crystal & symmetry & theory & result \\
\hline
Sr$_8$RhAgAu$_2$ & P2/m & r²SCAN & average Bader volume of Sr 30.3 Å3; average Bader volume of Rh 62.1 Å3; average Bader volume of Ag 61.0 Å3; average Bader volume of Au 61.9 Å3 \\
monazite-type neodymium arsenate & - & r²SCAN & average Bader volume of Nd 16.1 Å3; average Bader volume of As 7.5 Å3; average Bader volume of O 14.1 Å3 \\